{"compound": "PtAl2", "space_group": "Fm-3m", "system": "interstitial F, under 1 bar each of HF and H2, if no compound forms", "method": "PBEsol on rescaled r2SCAN geometries", "remark": "not checked against measurements; the lowest interstitial has a host atom off its site, which may take a high barrier to reach; in the undisturbed crystal it would dissolve less, bind to vacancies more strongly and perhaps move faster", "base-10 logarithm of the solid solubility of fluorine at 100 °C in atoms per matrix atom": -10.8, "base-10 logarithm of the solid solubility of fluorine at 400 °C in atoms per matrix atom": -7.5, "base-10 logarithm of the solid solubility of fluorine at 800 °C in atoms per matrix atom": -5.9}